First-principles data

r2SCAN+rVV10 with HSE06 band edges gives Pn-3m Cu2O(111) on 6H SiC(0001)B a barrier height for holes going from Cu2O to SiC of 0.171 eV and a barrier height for electrons going from SiC to Cu2O of -0.791 eV.

r2SCAN+rVV10 predicts that orthorhombic Ba2ZnSb2(010)/orthorhombic Pb3O4(100) has an interface separation energy of 0.940 J/m², a minimum distance across the interface d_min of 2.48 Å and an interface dipole of -2.03 eV.

r2SCAN+rVV10 gives P63/mmc Hf(10-10) on Pmn21 Cu2CdSiSe4(110) (remark: this method failed a lab check: work of separation) an interface separation energy of 2.49 J/m².

r2SCAN+rVV10 with HSE06 band edges gives the tetragonal CdSnAs2(101)/cubic ScPdSb(110) heterointerface a barrier height for holes going from CdSnAs2 to ScPdSb of -0.478 eV and a barrier height for electrons going from ScPdSb to CdSnAs2 of -0.686 eV.

r2SCAN+rVV10 gives hexagonal SrP(10-10)/cubic BaO(100) an interface separation energy of 0.780 J/m² and a minimum distance across the interface d_min of 2.44 Å.

r2SCAN+rVV10 predicts that monoclinic LaNbO4(110)/trigonal SiO2(01-11) has a minimum distance across the interface d_min of 1.58 Å.

r2SCAN+rVV10 predicts that a GeS/PbI2 heterobilayer has a binding energy E_b of 12.3 meV/Å², an interfacial distance of 3.48 Å and an interface dipole of 0.102 eV.

r2SCAN+rVV10 gives Pnma ZrPtGe(100) on Fm-3m Cu(100), fit 4 an interface separation energy of 3.25 J/m², a minimum distance across the interface d_min of 2.56 Å and a Φ(ZrPtGe) − Φ(Cu) of -0.933 eV.

r2SCAN+rVV10 predicts that F-43m TiCoSb(110) on Fm-3m MgO(100), fit 2 has an interface separation energy of 0.823 J/m², a minimum distance across the interface d_min of 2.10 Å and an interface dipole of 1.94 eV.

r2SCAN+rVV10 with HSE06 band edges predicts that Ta(110)/polar orthorhombic hafnia-type HfO2(100) has a φ_Bn of 1.75 eV.

r2SCAN+rVV10 predicts that Pm-3n Cr3Si(110) on Immm Rb2PtS2(011) has a minimum distance across the interface d_min of 2.27 Å and an interface dipole of 2.65 eV.

r2SCAN+rVV10 predicts that Fm-3m PbTe(111) on F-43m AlP(111)A, fit 2 has an interface separation energy of 0.571 J/m², a minimum distance across the interface d_min of 2.68 Å and an interface dipole of -0.259 eV.